Calculated properties

* Sr3Pb2Ti6SnO18 [Amm2]: SCAN volume per atom 12.5 A^3/atom
* ordered K1.5Na0.5MgSiO4 [P-4]: r2SCAN+rVV10 volume per atom 13.8 A^3/atom